formula & symmetry & system & functional & remark & surface energy [J/m²] \\
\hline
PtAs(10$\bar{1}$0) surface & P6$_{3}$/mmc, hexagonal & film thickness 10.1 Å & GGA-PBEsol & - & 0.7 \\
TaIr$_{5}$(100) surface & Cmmm, orthorhombic & film thickness 3.9 Å & BLYP & doubtful: it includes the strain energy of another functional's geometry & 2.8 \\
RuCoSi$_{2}$(001) surface & P2$_{1}$, monoclinic & film thickness 9.2 Å & r²SCAN & doubtful: it includes the strain energy of another functional's geometry & 2.1 \\
Zr3Mn2Zn & P4/mmm & (101) surface, 6.0 Å film & PET-OMat-S (machine-learned potential) & - & 1.7 \\